Calculated properties

* Zr6Ag3Al2In (Cmmm): PET-MAD-S 1.6 (machine-learned potential) bulk modulus 101 GPa
* KTiF2Cl2 (P4/mmm): PBEsol+DMFT calculated band gap 1.25 eV
* InGa3AsSb3 (R3m): r²SCAN+D3(BJ)+SOC density of states within about 0.2 eV of the Fermi level 0.031 states/eV per atom
* Y4SbS3 (I4/mmm): DFT (PBEsol) formation energy -1.83 eV/atom
* Pd6In3Ti2Ga (Cmmm): rev-vdW-DF2 density of states within about 0.4 eV of the Fermi level 0.525 states/eV per atom
* TaV2Mo3 (Cmmm): DFT (PBEsol) volume 14.8 Å³/atom
* Sc3GeSe2 (Immm), uniaxially strained by -3% along [100]: DFT (PBEsol) (remark: without LO-TO splitting) highest zone-center phonon frequency 273 cm-1
* Lu2BiAsO8 (C2), -1.2% (001) biaxial strain: r2SCAN meta-GGA lattice constant a 7.116 Å, lattice constant b 10.90 Å, lattice constant c 5.038 Å, density 8.857 g/cm³, mean distance to the nearest neighbour 1.919 Å, longest distance from As to its first shell of neighbours 1.725 Å
* Ni3S (Cmcm), +3% biaxial strain in the (001) plane: DFT (PBEsol) lowest optical phonon at the zone centre (negative if imaginary) 28.99 cm⁻¹
* Nb5Ag (Cmmm): r²SCAN+D3(BJ) volume 17.5 Å³/atom
* GaTaO4 (Cmmm): vdW-DF2 lowest optical phonon at the zone centre (negative if imaginary) 76.44 cm⁻¹
* InSiS3 (P-31m): vdW-DF3-opt2 bulk modulus 36 GPa
* In2AlBAs4 (Amm2): PET-OMat-S (machine-learned potential) shear modulus (Hill average) 29.58 GPa, Young's modulus (Hill average) 76.63 GPa, Poisson's ratio (Hill average) 0.295, Vickers hardness (empirical estimate) 4.466 GPa, longitudinal speed of sound in a polycrystal 4.525 km/s, transverse speed of sound in a polycrystal 2.438 km/s
* AgLiCdSiS4 (I-4): HSE06 hybrid DFT calculated band gap 2.84 eV
* Cs2LiAlCl6 (Fm-3m): HSE06 hybrid DFT calculated band gap 5.34 eV
* NiCuAg3 (Cm): AM05 density of states within about 0.2 eV of the Fermi level 0.432 states/eV per atom
* SrYAuS3 (Cmcm): r2SCAN meta-GGA (remark: without LO-TO splitting) highest zone-center phonon frequency 306 cm-1
* Bi2O2Se (I4/mmm): DD-RSH-CAM calculated smallest direct gap 2.112 eV
* ZnGa2Se3S (Cm): DFT (PBEsol) mean electron effective mass 0.14 m_e
* ScZrO (P4/nmm): r2SCAN meta-GGA density 5.525 g/cm³, mean distance to the nearest neighbour 2.314 Å, lattice constant a 3.127 Å, lattice constant c 9.356 Å, mean distance from the Zr site to its first shell of neighbours 2.523 Å
* PbMgSSe (P-4m2): DFT (PBEsol) calculated band gap 0.81 eV
* Al3PSb2 (Imm2): DFT (PBEsol) lowest optical phonon at the zone centre (negative if imaginary) 61.86 cm⁻¹, mean lattice thermal conductivity at 300 K 29.34 W/(m K), mean lattice thermal conductivity at 300 K with a single isotope of each element 30.04 W/(m K)
* K4Br2IClF4 (Amm2): DFT (PBEsol) hole mass (harmonic mean over directions) 1.719 m_e, shear modulus (Hill average) 6.01 GPa, Young's modulus (Hill average) 16.43 GPa, Poisson's ratio (Hill average) 0.366, longitudinal speed of sound in a polycrystal 2.981 km/s
* ZrTa3C4 (Pm-3m): DFT (PBEsol) volume 11.3 Å³/atom
* RbBiSTe (R3m), constrained to the CsBiSTe lattice: DFT (PBEsol) mean distance to the nearest neighbour 3.071 Å, mean distance from the Rb site to its 6 nearest neighbours 3.573 Å
* GaB2P3 (P3m1): SCAN calculated band gap 0.36 eV
* SnGeO4 (I-4m2): r²SCAN0 calculated band gap 4.31 eV
* LaTiTaO6 (P-31c), -0.5% (0001) biaxial strain: r2SCAN meta-GGA volume 13.5 Å³/atom
* Ca2La4Pd3Pt3 (I4/mmm): HSEsol calculated band gap 0.00 eV
* BeGaAlSe4 (I-4): DFT-LDA calculated smallest direct gap 1.782 eV
* Ga4SbP3 (P-43m): HSE06 hybrid DFT energy of mixing from GaP and GaSb in the F-43m structure 64.43 meV/atom
* TaTiNb4Si4 (P4/m): HSE06 hybrid DFT (remark: without LO-TO splitting) highest zone-center phonon frequency 493 cm-1